{"compound": "WMo3Te8", "space_group": "Imm2", "system": "-2.4% isotropic strain within the (010) plane", "method": "rVV10", "cell parameter a [Å]": 3.512, "unit-cell edge length b [Å]": 28.85, "cell parameter along the c axis [Å]": 6.084, "D_calc [g/cc]": 8.040, "⟨d_NN⟩ [Å]": 2.750, "shortest bond length from W to its first coordination sphere [Å]": 2.752}
{"compound": "Gd3PtAg3", "space_group": "R-3", "method": "PBE+U", "cell parameter a [Å]": 13.91, "cell parameter along the c axis [Å]": 5.953}
{"compound": "LiBaAs", "space_group": "P-6m2", "method": "PBE", "cell parameter a [Å]": 4.550, "cell parameter along the c axis [Å]": 4.620, "D_calc [g/cc]": 4.395, "⟨d_NN⟩ [Å]": 2.917, "shortest bond length from Ba to its first coordination sphere [Å]": 3.498, "first-shell Ba bond distance (max.) [Å]": 3.498}
{"compound": "In2NAs", "space_group": "P-4m2", "system": "under 4 GPa", "method": "PBE", "cell parameter a [Å]": 3.903, "cell parameter along the c axis [Å]": 5.526, "D_calc [g/cc]": 6.285, "⟨d_NN⟩ [Å]": 2.321, "mean distance d_avg of the 4 nearest atoms from the N site [Å]": 2.240}
{"compound": "MnPd2", "space_group": "Pnma", "system": "uniaxial strain ε = +1.5% along [001]", "method": "PBEsol", "cell parameter a [Å]": 5.402, "unit-cell edge length b [Å]": 3.889, "cell parameter along the c axis [Å]": 8.160, "D_calc [g/cc]": 10.37, "⟨d_NN⟩ [Å]": 2.657, "shortest bond length from Pd to its first coordination sphere [Å]": 2.648}
{"compound": "A-gadolinium(III) oxide", "method": "PBEsol", "cell parameter a [Å]": 3.702, "cell parameter along the c axis [Å]": 5.835, "D_calc [g/cc]": 8.691, "⟨d_NN⟩ [Å]": 2.297, "shortest bond length from Gd to its first coordination sphere [Å]": 2.227, "first-shell Gd bond distance (max.) [Å]": 2.580, "experiment": "Gd2O3 (phase not stated): density = 7.41 g/cm³ (theoretical (fully dense))"}
{"compound": "Zr6AlSb", "space_group": "C2/m", "system": "-2% biaxial strain in the (001) plane", "method": "PBEsol", "cell parameter a [Å]": 10.00, "unit-cell edge length b [Å]": 4.145, "cell parameter along the c axis [Å]": 8.856, "D_calc [g/cc]": 6.940, "⟨d_NN⟩ [Å]": 2.994, "shortest bond length from Sb to its first coordination sphere [Å]": 3.066}
{"compound": "SrCuVF6", "space_group": "P-31c", "method": "PBE+U", "cell parameter a [Å]": 5.545, "cell parameter along the c axis [Å]": 10.41}
{"compound": "CsRb", "space_group": "P4/mmm", "method": "PBE", "remark": "doubtful", "cell parameter a [Å]": 5.677, "cell parameter along the c axis [Å]": 6.319, "first-shell Cs bond distance (max.) [Å]": 6.319}
{"compound": "InCrO3", "space_group": "Pna2_1", "system": "NM calculation", "method": "PBE", "cell parameter a [Å]": 5.290, "unit-cell edge length b [Å]": 5.289, "cell parameter along the c axis [Å]": 7.501, "D_calc [g/cc]": 6.799, "⟨d_NN⟩ [Å]": 2.000}
{"compound": "HfTa2C3", "space_group": "Immm", "system": "+2.25% isotropic strain within the (001) plane", "method": "PBEsol", "cell parameter a [Å]": 3.248, "unit-cell edge length b [Å]": 4.588, "cell parameter along the c axis [Å]": 9.409, "D_calc [g/cc]": 13.65, "⟨d_NN⟩ [Å]": 2.252, "shortest bond length from Ta to its first coordination sphere [Å]": 2.245}
{"compound": "CoNbO2S2", "space_group": "Pm", "system": "under 8 GPa", "method": "PBEsol", "cell parameter a [Å]": 4.771, "unit-cell edge length b [Å]": 3.292, "cell parameter along the c axis [Å]": 4.772, "D_calc [g/cc]": 5.497, "⟨d_NN⟩ [Å]": 1.963}